Calculated properties

| crystal | system | functional | remark | initial-state O 1s binding-energy shift (relative to its element's mean in the defect-free film) [eV] | initial-state O 1s binding-energy shift (relative to the same atom without the defect) [eV] |
|---|---|---|---|---|---|
| amorphous oxide with a metal composition of In:Ga:Zn = 1:3:2 | O atom (bonded to 1 In, 2 Ga and 1 Zn; 2.82 Å from the defect) at interstitial H (charge -1; as a hydroxyl; nearest metals Ga at 2.3 Å, Zn at 2.5 Å, Zn at 3.0 Å, In at 3.2 Å and Zn at 3.4 Å) | DFT-r2SCAN | not checked against measurements; a learned potential made the glass; metals trap two of the electrons, and in HSE06 such forms are almost never as stable as charge +1; without the cell's charged background, about 0.2 eV higher per unit of positive charge; with the core hole its sign may differ | -0.22 | -0.51 |